Calculated properties

HISS + transition-state theory with a kT/h prefactor run on SiO2 on Si(001), Si dangling bond (backed by three Si, a model of the Pb1 centre) near the interface, 0.6 Å into the Si from interface 2, total charge 0, reaction: Si-H → bare Si + H in a nearby bond (remark: one path at one site in one model; the same calculation in HSE06 missed its lab check) finished: log10 of the zero-point-corrected forward rate per second (at 125 °C) = -23.1, log10 of the zero-point-corrected forward rate per second (at 400 °C) = -8.2, log10 of the zero-point-corrected reverse rate per second (at 125 °C) = 3.8, log10 of the zero-point-corrected reverse rate per second (at 400 °C) = 7.8
ωB97M-V//r2SCAN+rVV10 run on Si0.5Ge0.5(100)(2×1) with one H per dimer atom, etch step (*Si)2GeF2 + HF(g) + H2O(g) → (*Si)GeF3 + *SiH + H2O(g) (HF breaking the Ge-Si back bond, with H2O as the proton's relay; once the site has reacted with 1 HF), Ge site, starting bonds (Å): F 1.74, F 1.76, Si 2.39, Si 2.39, cell 1.22 nm² (remark: not checked against measurements; a better way to the gas may need less; one random arrangement of the alloy) finished: desorption energy of the gaseous product = 0.42 eV
r2SCAN-D4//ωB97X-D3(BJ) run on the gas-phase abstraction NbCl5 + CH3 → NbCl4 + CH3Cl (remark: the same calculation in ωB97M-V missed its lab check on activation energies) finished: activation enthalpy at 298 K (from separated reactants, doublet path) = 5.0 kJ/mol
r2SCAN-D4//ωB97X-D3(BJ) run on gas-phase dissociative ionization e⁻ + MeSH → CH3 + SH⁺ + 2 e⁻, parent molecule: methanethiol (remark: not checked against measurements) finished: thermochemical threshold energy at 0 K = 13.29 eV
HSE06-D3(BJ)//r2SCAN+rVV10 run on a-Si3N4 with 4.3 NH2/nm² and 4.3 NH/nm², reaction N-H* + AlEt3 → N-AlEt2* + C2H6 (AlEt3 = triethylaluminium), lateral cell area: 1.16 nm² (remark: not checked against measurements; its edge-sharing tetrahedra may be unusually reactive; one patch of a glass that a learned potential made; the slab has a lower form) finished: reaction energy (from the separated reactants to the adsorbed products) = -2.04 eV, reaction energy (from the separated reactants to the separated products) = -1.78 eV, reaction energy (from the separated reactants to the separated products, with the surface annealed) = -2.49 eV, desorption energy of the gaseous product = 0.26 eV
r2SCAN-D4//ωB97X-D3(BJ) run on dissociation of gaseous Mo(CO)3(PH3) into Mo(CO)3 and PH3 (remark: not checked against measurements) finished: bond dissociation energy at 0 K = 1.28 eV
r2SCAN+rVV10 run on tetragonal (P42/nmc) phase of Hf0.5Zr0.5O2 doped with Mg on 3.12% of cation sites, with 1.56% of the O sites vacant for charge compensation, epitaxially strained to the (111) plane of the polar phase at 0% biaxial strain, in its own lowest-energy orientation, single Zr16Hf15MgO63 SQS (remark: not checked against measurements) finished: shortest edge of the pseudocubic cell = 5.062 Å, middle edge of the pseudocubic cell = 5.065 Å, longest edge of the pseudocubic cell = 5.181 Å
ωB97M-V//r2SCAN+rVV10 with a CCSD(T) cluster correction run on H-covered Si(001)-2×1, reaction Si3H8(g) + H* → SiH3* + Si2H6(g) (exchange with a surface group; the molecule's Si atom gives one of its own H atoms to the leaving group, and takes the surface's) at a surface Si atom, 2.36 nm² cell (remark: not checked against measurements) finished: adsorption energy before reaction (negative if bound) = -0.58 eV, reaction energy (from the separated reactants to the separated products) = -0.27 eV, reaction energy (from the separated reactants to the adsorbed products, before desorption) = -0.64 eV, desorption energy of the gaseous product = 0.36 eV
transition-state theory on optB88-vdW//r2SCAN+rVV10 run on a-HfO2 (6.7 OH/nm²), reaction O-[C3H9Si]* + HfCl4 → O-HfCl3* + [C3H9Si]Cl at a full inhibitor layer of (dimethylamino)trimethylsilane (bound by SiMe3(NMe2) + H* → SiC3H9* + C2H7N; 2.5 per nm²), less one molecule per cell,, 1.19 nm² supercell, gas pressure 10 Pa (remark: not checked against measurements; one patch of a glass that a learned potential made; with estimated vibrations) finished: log10 of the net rate per site in s⁻¹, ignoring competing reactions (150 °C) = -14.2, log10 of the net rate per site in s⁻¹, ignoring competing reactions (250 °C) = -9.0, log10 of the net rate per site in s⁻¹, ignoring competing reactions (350 °C) = -5.5
r2SCAN+rVV10 on rev-vdW-DF2 geometries run on pristine Mo(110), ordered monolayer of the phosphonic acid C11H25O3P (R-PO(OH)2 → RPO3H* + ½ H2, R = undecyl) (remark: this kind of calculation missed its lab check) finished: packing density with the lowest energy per molecule (out of 3.58, 4.09 and 4.77) = 4.77 molecules/nm²
HSE06 run on interstitial H in amorphous In-Zn oxide (In:Zn = 1:1), 162-atom sample no. 5, Fermi level at the conduction band minimum, against ½H2 (remark: a learned potential made the glass; the activation energy is too high, to judge by measurements) finished: lowest formation energy plus long-range migration barrier (charge +1) = -0.14 eV
HSE06 on r2SCAN geometries run on a-InGaZnO (In:Ga:Zn = 1:1:2), O atom (bonded to 1 In, 1 Ga and 1 Zn at 1.81 to 2.06 Å), undefected host, quenched structure no. 1 (remark: such values missed their lab check; a learned potential made the glass; the sign means little, as η is near 1) finished: quadrupole coupling C_Q of ¹⁷O = -5.04 MHz
PBE0-D4//rev-vdW-DF2 run on bulk solid Fe(C5H5)2, 2 formula units per primitive cell of the P21/c molecular crystal (remark: the same calculation in rev-vdW-DF2 missed its lab check on differences between like compounds) finished: static sublimation energy (no vibrations) = 70.8 kJ/mol, sublimation enthalpy at 298 K = 65.6 kJ/mol, D4 dispersion part of the static sublimation energy = 78.7 kJ/mol
optB88-vdW//rev-vdW-DF2 run on CH2CHCHCH2* + O* → CH2CHCHCH* + OH* step on the (10-15) surface of Ru (remark: the same calculation in rev-vdW-DF2 missed its lab check) finished: activation barrier from the separately adsorbed reactants = 1.96 eV
optB88-vdW//rev-vdW-DF2 run on NH3* + Cl* → NH2* + HCl* on the Si-terminated (10-11) surface of hexagonal MoSi2 (remark: not checked against measurements) finished: reaction energy (each species adsorbed separately) = 0.73 eV
transition-state theory with Eckart tunneling on r2SCAN-D4//ωB97X-D3(BJ) run on vapor-phase conversion of MoF6 and AlH3 into MoHF5 and AlH2F by exchange of ligands (remark: not checked against measurements; overstated, as the saddle lies below the reactants) finished: log10 of the rate constant in cm³ molecule⁻¹ s⁻¹ (100 °C, high-pressure limit) = -11.0, log10 of the rate constant in cm³ molecule⁻¹ s⁻¹ (200 °C, high-pressure limit) = -11.3, log10 of the rate constant in cm³ molecule⁻¹ s⁻¹ (300 °C, high-pressure limit) = -11.4, log10 of the rate constant in cm³ molecule⁻¹ s⁻¹ (400 °C, high-pressure limit) = -11.5